Relaxed structures from a DFT study of O2 adsorbed on TiN(111), with a full layer of F in the places of the next N

They can include metastable forms and reference structures, such as a clean host or a free molecule. Learned potentials proposed many of the starting structures, and made any amorphous part.

A slab (F12N36O12Ti48), relaxed in r2SCAN+rVV10 with the first 48 atoms held:
108
Lattice="10.3475 0 0 -5.1737 8.9612 0 0 0 26" pbc="T T F"
O 1.725 0 5
O 6.898 0 5
O -0.862 1.494 5
O 4.311 1.494 5
O 1.725 2.987 5
O 6.898 2.987 5
O -0.862 4.481 5
O 4.311 4.481 5
O -3.449 5.974 5
O 1.725 5.974 5
O -0.862 7.468 5
O 4.311 7.468 5
Ti 3.449 0 5.95
Ti 8.623 0 5.95
Ti 0.862 1.494 5.95
Ti 6.036 1.494 5.95
Ti -1.725 2.987 5.95
Ti 3.449 2.987 5.95
Ti 0.862 4.481 5.95
Ti 6.036 4.481 5.95
Ti -1.725 5.974 5.95
Ti 3.449 5.974 5.95
Ti -4.311 7.468 5.95
Ti 0.862 7.468 5.95
N 0 0 7.17
N 5.174 0 7.17
N 2.587 1.494 7.17
N 7.761 1.494 7.17
N 0 2.987 7.17
N 5.174 2.987 7.17
N -2.587 4.481 7.17
N 2.587 4.481 7.17
N 0 5.974 7.17
N 5.174 5.974 7.17
N -2.587 7.468 7.17
N 2.587 7.468 7.17
Ti 1.725 0 8.389
Ti 6.898 0 8.389
Ti -0.862 1.494 8.389
Ti 4.311 1.494 8.389
Ti 1.725 2.987 8.389
Ti 6.898 2.987 8.389
Ti -0.862 4.481 8.389
Ti 4.311 4.481 8.389
Ti -3.449 5.974 8.389
Ti 1.725 5.974 8.389
Ti -0.862 7.468 8.389
Ti 4.311 7.468 8.389
N 3.443 0.003 9.621
N 8.618 0.001 9.622
N 0.853 1.501 9.612
N 6.038 1.489 9.625
N -1.725 2.989 9.625
N 3.453 2.983 9.62
N 0.861 4.487 9.628
N 6.039 4.477 9.625
N -1.722 5.982 9.621
N 3.451 5.975 9.627
N 0.864 7.474 9.627
N 6.027 7.465 9.612
Ti 0.011 0 10.841
Ti 5.129 0 10.852
Ti 2.572 1.503 10.853
Ti 7.75 1.511 10.868
Ti 0.004 2.999 10.868
Ti 5.174 2.972 10.861
Ti -2.579 4.491 10.858
Ti 2.595 4.468 10.858
Ti -0.001 5.993 10.863
Ti 5.175 5.964 10.865
Ti 2.578 7.449 10.863
Ti -2.6 7.461 10.857
N 6.901 0.001 12.043
N 1.712 0 12.053
N 4.391 1.48 12.125
N 9.477 1.503 12.052
N 1.7 2.962 12.07
N 6.885 2.979 12.107
N -0.884 4.474 12.107
N 4.29 4.494 12.108
N 1.713 5.984 12.105
N 6.869 5.999 12.071
N -0.783 7.487 12.124
N 4.302 7.459 12.05
Ti 3.417 0.003 13.143
Ti 8.692 0 13.14
Ti 3.426 2.942 13.124
Ti -1.748 6.029 13.122
Ti 0.818 1.46 13.19
Ti 0.873 4.463 13.159
Ti 6.043 4.498 13.161
Ti 5.989 7.508 13.197
Ti 6.224 1.445 13.348
Ti 8.595 2.935 13.251
Ti 3.423 6.031 13.252
Ti 1.053 7.524 13.35
F 2.548 1.479 14.398
F 0.019 2.999 14.42
F 5.088 3.003 14.354
F 2.594 4.294 14.374
F -2.578 4.669 14.37
F -0.086 5.962 14.35
F 5.194 5.962 14.424
F -2.629 7.486 14.397
F -0.214 8.96 14.437
F 7.302 -0.001 14.526
F 7.466 2.321 14.722
F 2.29 6.64 14.721

A slab (F12N36O14Ti48), relaxed in rev-vdW-DF2 with the first 48 atoms held:
110
Lattice="10.362 0 0 -5.181 8.9737 0 0 0 26.0364" pbc="T T F"
O 1.727 0 5.007
O 6.908 0 5.007
O -0.863 1.496 5.007
O 4.317 1.496 5.007
O 1.727 2.991 5.007
O 6.908 2.991 5.007
O -0.863 4.487 5.007
O 4.317 4.487 5.007
O -3.454 5.982 5.007
O 1.727 5.982 5.007
O -0.863 7.479 5.007
O 4.317 7.479 5.007
Ti 3.454 0 5.958
Ti 8.635 0 5.958
Ti 0.863 1.496 5.958
Ti 6.045 1.496 5.958
Ti -1.727 2.991 5.958
Ti 3.454 2.991 5.958
Ti 0.863 4.487 5.958
Ti 6.045 4.487 5.958
Ti -1.727 5.982 5.958
Ti 3.454 5.982 5.958
Ti -4.317 7.479 5.958
Ti 0.863 7.479 5.958
N 0 0 7.18
N 5.181 0 7.18
N 2.591 1.496 7.18
N 7.772 1.496 7.18
N 0 2.991 7.18
N 5.181 2.991 7.18
N -2.591 4.487 7.18
N 2.591 4.487 7.18
N 0 5.982 7.18
N 5.181 5.982 7.18
N -2.591 7.479 7.18
N 2.591 7.479 7.18
Ti 1.727 0 8.401
Ti 6.908 0 8.401
Ti -0.863 1.496 8.401
Ti 4.317 1.496 8.401
Ti 1.727 2.991 8.401
Ti 6.908 2.991 8.401
Ti -0.863 4.487 8.401
Ti 4.317 4.487 8.401
Ti -3.454 5.982 8.401
Ti 1.727 5.982 8.401
Ti -0.863 7.479 8.401
Ti 4.317 7.479 8.401
N 3.447 0.002 9.634
N 8.635 0.002 9.644
N 0.853 1.503 9.633
N 6.047 1.488 9.637
N -1.722 2.987 9.636
N 3.457 2.986 9.639
N 0.864 4.495 9.634
N 6.048 4.481 9.634
N -1.725 5.993 9.64
N 3.459 5.989 9.639
N 0.865 7.487 9.64
N 6.037 7.474 9.631
Ti 5.145 0.002 10.862
Ti 2.572 1.492 10.87
Ti 7.753 1.511 10.876
Ti 0.01 3.015 10.88
Ti 5.193 2.974 10.883
Ti -2.586 4.483 10.861
Ti 2.593 4.492 10.86
Ti 0.014 5.995 10.879
Ti 5.194 5.963 10.869
Ti -2.612 7.482 10.876
Ti 2.575 7.462 10.878
Ti -5.174 8.971 10.861
N 6.932 0.001 12.086
N -0.871 1.52 12.096
N 4.398 1.473 12.141
N 1.701 2.981 12.092
N 6.893 2.962 12.101
N -0.879 4.491 12.105
N 4.302 4.485 12.106
N 1.712 6.011 12.102
N 6.877 5.997 12.095
N -0.789 7.503 12.142
N 4.311 7.454 12.094
N -3.476 8.971 12.058
Ti 3.433 2.938 13.141
Ti -1.747 6.032 13.139
Ti 3.407 0.01 13.168
Ti 0.848 1.44 13.231
Ti 8.578 2.996 13.238
Ti 0.878 4.511 13.172
Ti 6.063 4.465 13.173
Ti 3.4 5.987 13.239
Ti -4.343 7.537 13.235
Ti 8.77 0.004 13.266
Ti 6.229 1.44 13.363
Ti 1.048 7.537 13.363
F 2.583 1.497 14.445
F 5.085 3.002 14.386
F -0.002 3.09 14.383
F 2.601 4.286 14.408
F -2.582 4.694 14.417
F 5.18 5.883 14.387
F -0.097 5.976 14.387
F -2.598 7.483 14.432
F -0.233 8.972 14.455
F 7.253 0 14.567
O -0.345 0.726 14.729
F 7.475 2.334 14.724
F 2.296 6.641 14.724
O 4.839 8.25 14.733

A slab (F12N36O14Ti48), relaxed in vdW-DF2 with the first 48 atoms held:
110
Lattice="10.6041 0 0 -5.3021 9.1834 0 0 0 26.6448" pbc="T T F"
O 1.768 0 5.124
O 7.069 0 5.124
O -0.883 1.531 5.124
O 4.418 1.531 5.124
O 1.768 3.061 5.124
O 7.069 3.061 5.124
O -0.883 4.592 5.124
O 4.418 4.592 5.124
O -3.535 6.122 5.124
O 1.768 6.122 5.124
O -0.883 7.653 5.124
O 4.418 7.653 5.124
Ti 3.534 0 6.098
Ti 8.837 0 6.098
Ti 0.883 1.531 6.098
Ti 6.186 1.531 6.098
Ti -1.768 3.061 6.098
Ti 3.534 3.061 6.098
Ti 0.883 4.592 6.098
Ti 6.186 4.592 6.098
Ti -1.768 6.122 6.098
Ti 3.534 6.122 6.098
Ti -4.418 7.653 6.098
Ti 0.883 7.653 6.098
N 0 0 7.348
N 5.302 0 7.348
N 2.651 1.531 7.348
N 7.953 1.531 7.348
N 0 3.061 7.348
N 5.302 3.061 7.348
N -2.651 4.592 7.348
N 2.651 4.592 7.348
N 0 6.122 7.348
N 5.302 6.122 7.348
N -2.651 7.653 7.348
N 2.651 7.653 7.348
Ti 1.768 0 8.597
Ti 7.069 0 8.597
Ti -0.883 1.531 8.597
Ti 4.418 1.531 8.597
Ti 1.768 3.061 8.597
Ti 7.069 3.061 8.597
Ti -0.883 4.592 8.597
Ti 4.418 4.592 8.597
Ti -3.535 6.122 8.597
Ti 1.768 6.122 8.597
Ti -0.883 7.653 8.597
Ti 4.418 7.653 8.597
N 3.525 0.002 9.854
N 8.836 0.002 9.868
N 0.868 1.537 9.852
N 6.19 1.52 9.861
N -1.762 3.053 9.859
N 3.538 3.054 9.858
N 0.885 4.601 9.857
N 6.19 4.584 9.857
N -1.765 6.134 9.859
N 3.539 6.132 9.862
N 6.172 7.649 9.851
N 0.887 7.665 9.863
Ti 5.248 0.001 11.115
Ti 2.62 1.531 11.11
Ti 7.931 1.546 11.136
Ti 5.317 3.036 11.133
Ti 0.014 3.093 11.13
Ti -2.635 4.588 11.099
Ti 2.665 4.595 11.098
Ti 0.017 6.143 11.129
Ti 5.319 6.094 11.119
Ti 2.631 7.637 11.139
Ti -2.686 7.654 11.117
Ti -5.296 9.181 11.114
N -3.549 9.182 12.343
N 7.088 0 12.376
N 4.494 1.51 12.412
N -0.89 1.557 12.384
N 1.743 3.045 12.373
N 7.054 3.035 12.39
N -0.907 4.591 12.385
N 4.397 4.593 12.387
N 1.752 6.146 12.391
N 7.041 6.141 12.376
N 4.413 7.626 12.382
N -0.815 7.675 12.413
Ti 3.52 3.002 13.432
Ti -1.781 6.176 13.43
Ti 3.502 0.01 13.458
Ti 0.892 4.611 13.465
Ti 6.2 4.575 13.467
Ti 8.984 0.004 13.594
Ti 0.855 1.455 13.551
Ti 8.769 3.052 13.56
Ti 3.47 6.14 13.56
Ti -4.456 7.731 13.554
Ti 6.408 1.467 13.709
Ti 1.107 7.717 13.709
F 2.646 1.526 14.74
F 5.214 3.064 14.682
F -0.004 3.163 14.69
F 2.659 4.387 14.701
F -2.644 4.802 14.711
F 5.298 6.02 14.693
F -0.088 6.122 14.684
F -2.657 7.661 14.726
F -0.224 9.182 14.762
F 7.443 -0.001 14.921
O -0.347 0.75 15.08
F 7.658 2.397 15.081
F 2.359 6.788 15.082
O 4.959 8.437 15.085

A slab (F12N36O14Ti48), relaxed in RPBE with the first 48 atoms held:
110
Lattice="10.4686 0 0 -5.2343 9.066 0 0 0 26.3042" pbc="T T F"
O 1.745 0 5.058
O 6.979 0 5.058
O -0.872 1.512 5.058
O 4.361 1.512 5.058
O 1.745 3.022 5.058
O 6.979 3.022 5.058
O -0.872 4.533 5.058
O 4.361 4.533 5.058
O -3.489 6.044 5.058
O 1.745 6.044 5.058
O -0.872 7.555 5.058
O 4.361 7.555 5.058
Ti 3.489 0 6.02
Ti 8.724 0 6.02
Ti 0.872 1.512 6.02
Ti 6.107 1.512 6.02
Ti -1.745 3.022 6.02
Ti 3.489 3.022 6.02
Ti 0.872 4.533 6.02
Ti 6.107 4.533 6.02
Ti -1.745 6.044 6.02
Ti 3.489 6.044 6.02
Ti -4.361 7.555 6.02
Ti 0.872 7.555 6.02
N 0 0 7.254
N 5.234 0 7.254
N 2.617 1.512 7.254
N 7.852 1.512 7.254
N 0 3.022 7.254
N 5.234 3.022 7.254
N -2.617 4.533 7.254
N 2.617 4.533 7.254
N 0 6.044 7.254
N 5.234 6.044 7.254
N -2.617 7.555 7.254
N 2.617 7.555 7.254
Ti 1.745 0 8.487
Ti 6.979 0 8.487
Ti -0.872 1.512 8.487
Ti 4.361 1.512 8.487
Ti 1.745 3.022 8.487
Ti 6.979 3.022 8.487
Ti -0.872 4.533 8.487
Ti 4.361 4.533 8.487
Ti -3.489 6.044 8.487
Ti 1.745 6.044 8.487
Ti -0.872 7.555 8.487
Ti 4.361 7.555 8.487
N 3.482 0.002 9.732
N 8.724 0.002 9.744
N 0.861 1.518 9.731
N 6.11 1.503 9.737
N -1.74 3.017 9.735
N 3.492 3.017 9.737
N 0.872 4.542 9.732
N 6.11 4.527 9.732
N -1.743 6.055 9.738
N 3.494 6.051 9.738
N 0.875 7.565 9.74
N 6.098 7.552 9.73
Ti 5.192 0.002 10.973
Ti 2.593 1.509 10.979
Ti 7.832 1.525 10.992
Ti 0.011 3.049 10.992
Ti 5.246 3 10.996
Ti -2.61 4.529 10.969
Ti 2.622 4.538 10.969
Ti 5.248 6.022 10.979
Ti 0.015 6.061 10.992
Ti 2.601 7.539 10.995
Ti -2.644 7.559 10.986
Ti -5.229 9.064 10.971
N 7.003 0.001 12.217
N -0.879 1.538 12.226
N 1.718 3.011 12.218
N 6.963 2.995 12.228
N -0.889 4.538 12.231
N 4.346 4.53 12.233
N 1.729 6.071 12.229
N 6.948 6.059 12.221
N 4.356 7.529 12.224
N -3.507 9.065 12.189
N 4.442 1.49 12.265
N -0.799 7.579 12.268
Ti 3.458 0.011 13.295
Ti 3.469 2.969 13.27
Ti 6.124 4.516 13.299
Ti 0.885 4.554 13.297
Ti -1.765 6.093 13.268
Ti 8.874 0.005 13.411
Ti 0.853 1.449 13.362
Ti 8.663 3.026 13.369
Ti 3.432 6.051 13.369
Ti -4.391 7.621 13.366
Ti 6.306 1.458 13.497
Ti 1.071 7.613 13.496
F 5.134 3.034 14.537
F -0.005 3.134 14.537
F 5.229 5.934 14.54
F -0.1 6.036 14.538
F 4.991 -0.001 14.616
F 2.606 1.504 14.593
F 2.618 4.313 14.56
F -2.617 4.761 14.571
F -2.628 7.568 14.579
F 7.338 0 14.726
O -0.332 0.729 14.887
F 7.565 2.364 14.878
F 2.333 6.705 14.878
O 4.906 8.342 14.892
